Crystal & Functional & Remark & Result \\
\hline
TaTe$_4$ (100)/SiC$_2$N$_4$ (100) interface & r2SCAN+rVV10 with HSE06 band edges & this method failed a lab check: a barrier's change between two metals on one substrate & E$_c$ − E$_F$ at the interface 3.89 eV; E$_F$ − E$_v$ at the interface 1.68 eV \\
NbRh$_3$ (100)/ZrSe$_2$ (0001) interface & r2SCAN+rVV10 with HSE06 band edges & this method failed a lab check: a barrier's change between two metals on one substrate & E$_c$ − E$_F$ at the interface 0.156 eV; E$_F$ − E$_v$ at the interface 0.689 eV \\
Pt (100)/Cu$_2$HgGeS$_4$ (001) interface & r2SCAN+rVV10 with HSE06 band edges & this method failed a lab check: a barrier's change between two metals on one substrate & E$_c$ − E$_F$ at the interface 0.307 eV; E$_F$ − E$_v$ at the interface 0.776 eV \\
Ti$_3$SiC$_2$ (0001)/SrTiO$_3$ (100) interface & r2SCAN+rVV10 with HSE06 band edges & this method failed a lab check: a barrier's change between two metals on one substrate & E$_c$ − E$_F$ at the interface 0.0888 eV; E$_F$ − E$_v$ at the interface 3.25 eV \\
BaAg$_5$ (10$\bar{1}$0)/monoclinic Ga$_2$O$_3$ (100) interface & r2SCAN+rVV10 with HSE06 band edges & this method failed a lab check: a barrier's change between two metals on one substrate & E$_c$ − E$_F$ at the interface 0.175 eV; E$_F$ − E$_v$ at the interface 3.99 eV \\
Al (110)/Ca$_3$SnO (110) interface & r2SCAN+rVV10 with HSE06 band edges & this method failed a lab check: a barrier's change between two metals on one substrate & E$_c$ − E$_F$ at the interface 0.579 eV; E$_F$ − E$_v$ at the interface -0.338 eV \\
Fm-3m Al(110) on P21/c LaVO4(001) & r2SCAN+rVV10 with HSE06 band edges & this method failed a lab check: a barrier's change between two metals on one substrate & E$_c$ − E$_F$ at the interface 0.615 eV; E$_F$ − E$_v$ at the interface 4.50 eV \\
Fm-3m Th(100) on Fm-3m PrN(100) & r2SCAN+rVV10 with HSE06 band edges & this method failed a lab check: a barrier's change between two metals on one substrate; 4f levels left out & E$_c$ − E$_F$ at the interface -0.479 eV; E$_F$ − E$_v$ at the interface 0.897 eV \\
Al (111)/Ag$_2$SO$_4$ (001) interface & r2SCAN+rVV10 with HSE06 band edges & this method failed a lab check: a barrier's change between two metals on one substrate & E$_c$ − E$_F$ at the interface 0.808 eV; E$_F$ − E$_v$ at the interface 2.35 eV \\
V$_2$AlC (0001)/LiO (11$\bar{2}$0) interface & r2SCAN+rVV10 with HSE06 band edges & this method failed a lab check: a barrier's change between two metals on one substrate & E$_c$ − E$_F$ at the interface 1.57 eV; E$_F$ − E$_v$ at the interface 2.79 eV \\
V (100)/MgMoN$_2$ (10$\bar{1}$0) interface, fit 4 & r2SCAN+rVV10 with HSE06 band edges & this method failed a lab check: a barrier's change between two metals on one substrate & E$_c$ − E$_F$ at the interface 1.30 eV; E$_F$ − E$_v$ at the interface -0.0165 eV \\
Fe (110) on wurtzite-type BeO (10$\bar{1}$0) & r2SCAN+rVV10 with HSE06 band edges & - & E$_c$ − E$_F$ at the interface 4.99 eV \\
P63/mmc Co(0001) on F-43m CdSe(110) & r2SCAN+rVV10 with HSE06 band edges & this method failed a lab check: a barrier's change between two metals on one substrate & E$_c$ − E$_F$ at the interface -0.338 eV; E$_F$ − E$_v$ at the interface 1.73 eV \\
monolayer WS2 on VTe2 & r2SCAN+rVV10 with HSE06 band edges & this method failed a lab check: a barrier's change between two contacts, against spectra & E$_c$ − E$_F$ at the interface 1.05 eV; E$_F$ − E$_v$ at the interface 1.02 eV \\
V(111) (Im-3m)/Rb2PtCl6(111) (Fm-3m) contact & r2SCAN+rVV10 with HSE06 band edges & this method failed a lab check: a barrier's change between two metals on one substrate & E$_c$ − E$_F$ at the interface 1.24 eV; E$_F$ − E$_v$ at the interface 1.77 eV \\
MoSi$_2$ (001)/triclinic HfZrO$_4$ (001) [baddeleyite (001)] interface & r2SCAN+rVV10 with HSE06 band edges & this method failed a lab check: a barrier's change between two metals on one substrate & E$_c$ − E$_F$ at the interface 0.948 eV; E$_F$ − E$_v$ at the interface 4.42 eV \\